Calculated properties

With HSE06, we obtain for a neutral C vacancy (site 2 of 2) in Ti5NbC2N4 in P3m1 (48-atom cell) (remark: doubtful: the cells may differ in a second way, such as a distortion that only some of them made, so their differences needn't come from the stated change) an electronic DOS in a window of about ±0.4 eV centered on the Fermi energy of 0.280 states/eV per atom. With LAK, we obtain for Zr5Al4 in #193 an electronic DOS in a window of about ±0.4 eV centered on the Fermi energy of 0.749 states/eV per atom. With r2SCAN, we obtain for La4IrRh3Au2 in #8 an electronic DOS in a window of about ±0.4 eV centered on the Fermi energy of 0.599 states/eV per atom, a shear modulus (VRH average) of 19.05 GPa, an aggregate Young's modulus Y (VRH) of 52.85 GPa, an E_mix (ref. La2Rh2Au and La2Ir2Au, both Cmmm) of 1.212 meV/atom, a Poisson's ratio from the Hill-averaged bulk and shear moduli of 0.387 and a longitudinal wave speed cL in a polycrystal of 3.158 km s⁻¹. With r2SCAN, we obtain for the point defect Sb(Nb) in NbMoSeTe3 in #156 (substituted fraction x = 1/4) an electronic DOS in a window of about ±0.4 eV centered on the Fermi energy of 0.315 states/eV per atom, a total spin magnetic moment of the cell of 0.000 μB and a highest spin magnetic moment among all atomic sites of 0.000 μB. Calculations on the neutral point defect Sc(Te) (site 2 of 2) in Sc6Te3SeS2 in #12 (36-atom simulation cell) with HSE06 yield an electronic DOS in a window of about ±0.4 eV centered on the Fermi energy of 0.439 states/eV per atom. With HSEsol, we obtain for Ru4Rh5 in #139 an electronic DOS in a window of about ±0.4 eV centered on the Fermi energy of 0.701 states/eV per atom. Calculations on YCo4Ni8 in #12 with r2SCAN yield an electronic DOS in a window of about ±0.4 eV centered on the Fermi energy of 0.953 states/eV per atom, a spin polarisation in the vicinity of the Fermi level of -66.57 % and a highest spin magnetic moment among all atomic sites of 1.742 μB. Calculations on MnFe2Pt2Ni5 in #12 with optPBE-vdW yield an electronic DOS in a window of about ±0.4 eV centered on the Fermi energy of 1.013 states/eV per atom, a spin polarisation in the vicinity of the Fermi level of -28.10 % and a highest spin magnetic moment among all atomic sites of 3.220 μB. Calculations on the point defect Ge(S) in 1T-NbS2 (substituted fraction x = 1/18) with rVV10 yield an electronic DOS in a window of about ±0.4 eV centered on the Fermi energy of 0.544 states/eV per atom. With PBEsol, we obtain for the neutral point defect V(Te) (site 1 of 2) in Y8As3Te4S in #166 (32-atom simulation cell) an electronic DOS in a window of about ±0.4 eV centered on the Fermi energy of 0.411 states/eV per atom. With LDA, we obtain for the neutral point defect V(Nb) (16-fold site) in Be3Nb in #166 (48-atom simulation cell) an electronic DOS in a window of about ±0.4 eV centered on the Fermi energy of 0.370 states/eV per atom. With OFR2, we obtain for CoPtNi2Si5 in P3m1 an electronic DOS in a window of about ±0.4 eV centered on the Fermi energy of 0.380 states/eV per atom. Calculations on Ag substituting for Pd (next to 2 In and 10 Pd) in Pd5In in R32 (1 in 20) with PBEsol (remark: doubtful) yield an electronic DOS in a window of about ±0.4 eV centered on the Fermi energy of 0.867 states/eV per atom. With r2SCAN, we obtain for a neutral O interstitial in BaRuPtO6 in P312 (27-atom cell) an electronic DOS in a window of about ±0.4 eV centered on the Fermi energy of 0.312 states/eV per atom, a spin polarisation in the vicinity of the Fermi level of 75.76 %, a total spin magnetic moment of the cell of 6 μB and a highest spin magnetic moment among all atomic sites of 1.450 μB. Calculations on La4Ga2Al in #166 with PBEsol yield an electronic DOS in a window of about ±0.4 eV centered on the Fermi energy of 0.912 states/eV per atom. Calculations on the point defect Au(Pt) in TiCoPtCu in #47 (substituted fraction x = 1/8) with PBEsol yield an electronic DOS in a window of about ±0.4 eV centered on the Fermi energy of 0.586 states/eV per atom. Calculations on the point defect Co(Fe) in BaFeO3 in #221 (25% Co-doped) with WC yield an electronic DOS in a window of about ±0.4 eV centered on the Fermi energy of 0.311 states/eV per atom, a spin polarisation in the vicinity of the Fermi level of -33.95 %, a total spin magnetic moment of the cell of 13.04 μB and a highest spin magnetic moment among all atomic sites of 2.583 μB. Calculations on the point defect Mn(Ru) in Ba3SrRu2O9 in #164 (substituted fraction x = 1/6) with r2SCAN yield an electronic DOS in a window of about ±0.4 eV centered on the Fermi energy of 0.381 states/eV per atom, a spin polarisation in the vicinity of the Fermi level of 19.86 %, a total spin magnetic moment of the cell of 11.65 μB and a highest spin magnetic moment among all atomic sites of 2.718 μB. Calculations on the point defect Co(Si) in α-FeSi2 (substituted fraction x = 1/16) with PBEsol yield an electronic DOS in a window of about ±0.4 eV centered on the Fermi energy of 0.449 states/eV per atom, a spin polarisation in the vicinity of the Fermi level of -2.75 %, a total spin magnetic moment of the cell of 0.452 μB and a highest spin magnetic moment among all atomic sites of 0.312 μB. With HSE06, we obtain for the point defect Se(O) (3-fold site) in NaRuBi2O6 in #146 (substituted fraction x = 1/18) an electronic DOS in a window of about ±0.4 eV centered on the Fermi energy of 0.243 states/eV per atom. With HSE06, we obtain for a neutral In-on-Y antisite (8-fold site) in Y3ScIn4 in P4/mmm (32-atom cell) an electronic DOS in a window of about ±0.4 eV centered on the Fermi energy of 0.484 states/eV per atom. Calculations on the point defect As(N) (next to 3 Nb and 3 V) in Nb3V2N5 in #187 (substituted fraction x = 1/20) with r2SCAN yield an electronic DOS in a window of about ±0.4 eV centered on the Fermi energy of 0.193 states/eV per atom. Calculations on the neutral point defect V(Fe) (next to 3 Fe and 9 Ni) in Fe4PdNi7 in #2 (24-atom simulation cell) with HSE06 yield an electronic DOS in a window of about ±0.4 eV centered on the Fermi energy of 0.297 states/eV per atom, a spin polarisation in the vicinity of the Fermi level of -29.27 %, a total spin magnetic moment of the cell of 34.47 μB and a highest spin magnetic moment among all atomic sites of 3.409 μB. With mBEEF, we obtain for the neutral point defect Ge(Ga) in Fe5GaGe2 in #139 (32-atom simulation cell) an electronic DOS in a window of about ±0.4 eV centered on the Fermi energy of 0.765 states/eV per atom, a spin polarisation in the vicinity of the Fermi level of -47.30 %, a total spin magnetic moment of the cell of 40.29 μB and a highest spin magnetic moment among all atomic sites of 2.600 μB.